We ran PBEsol on Pd6CoAl2 (space group Fmmm) and found that its net magnetic moment is 0.24 μB/atom.

We ran PBEsol on CsAgAu2Se2 (space group C2/m, no. 12) (C2/m ordering, 33% unlike pairs) and found that its volume is 30.6 Å³/atom.

When Cr2Nb2C3 (space group C2/m, no. 12) is calculated with MACE-MPA-0 (machine-learned potential), the formation energy is -0.39 eV/atom.

When Cd2Zn3S2Te3 (space group R3m, no. 160) (+1% equibiaxial strain in (0001)) is calculated with PBEsol, the volume is 27.0 Å³/atom.

When GaAlAs2 (space group R3m, no. 160) is calculated with HSE06, the calculated band gap is 1.90 eV.

When Ir2RhAl4 (space group R-3m, no. 166) is calculated with r2SCAN, the lattice constant a is 4.203 Å, the lattice constant c is 20.25 Å, the density is 9.572 g/cm³ and the mean distance to the nearest neighbour is 2.518 Å.

We ran PET-OMAD-S (machine-learned potential) on Ag8Al (space group I4/mmm) and found that its elastic constant C44 is 50.60 GPa, its Poisson's ratio (Hill average) is 0.348, its longitudinal speed of sound in a polycrystal is 4.065 km/s, its transverse speed of sound in a polycrystal is 1.960 km/s and its elastic Debye temperature is 258.0 K.

When InGa2AuP4 (space group P-42m, no. 111) is calculated with PBEsol+D3, the density of states within about 0.2 eV of the Fermi level is 0.416 states/eV per atom.